Simulation summary

Calculations on C<sub>12</sub>H<sub>19</sub>Cl<sub>3</sub>N<sub>2</sub>O (P1) with HSE06 hybrid DFT yield a calculated bandgap of 4.63 eV.
With r2SCAN meta-GGA, we obtain for SrEuTcH6 (F-43m) a number of 5d electrons per europium atom in filled states of 1.5, a Eu 5d-band center vs. VBM (occupied states) of -3.35 eV, a number of 4f electrons per europium atom in filled states of 6.7, a Eu 4f-band center vs. VBM (occupied states) of -0.26 eV, a number of 4d electrons per technetium atom in filled states of 6.4 and a Tc 4d-band center vs. VBM (occupied states) of -1.70 eV.
Calculations on AlZn<sub>3</sub>Hf<sub>2</sub> (P6<sub>3</sub>/mmc) with r2SCAN meta-GGA yield a Bader volume averaged over Hf sites of 16.9 Å^3, a Bader volume averaged over Zn sites of 17.0 Å^3 and a Bader volume averaged over Al sites of 13.0 Å^3.
With r²SCAN+rVV10, we obtain for La<sub>6</sub>As<sub>5</sub>S (C2/m) (remark: metallic, and in good metals electrons carry most of the heat) a B/G of 1.65, a P-wave velocity V<sub>P</sub> of 4.74 km/s, a shear wave velocity of 2.75 km/s, an average sound velocity of 3.05 km/s, a Debye temperature of 296 K and a minimum lattice thermal conductivity of 0.61 W/m·K.